First-principles data

N dangling bond (backed by three Ga) with added H near the interface of SiO2 on the polar faces of GaN, at a depth of 1.1 Å in GaN, measured from interface 2 between its N face (000-1) and SiO$_2$ by hybrid DFT (HSE06) (remark: one site in one model; a lower structure may be missing; not checked against measurements) → binding energy (positive if bound) relative to interstitial H 4.8 Å into the GaN (Fermi level at the VBM of GaN) 2.04 eV, binding energy (positive if bound) relative to interstitial H 4.8 Å into the GaN (Fermi level at mid-gap of GaN) 3.65 eV, binding energy (positive if bound) relative to interstitial H 4.8 Å into the GaN (Fermi level at the CBM of GaN) 2.90 eV
the gas-phase dissociative ionization e⁻ + SiF2(OH) → SiF(OH)⁺ + F + 2 e⁻ by CCSD(T)//ωB97X-D3(BJ) (remark: not checked against measurements) → thermochemical threshold E$_{th}$(0 K) 14.42 eV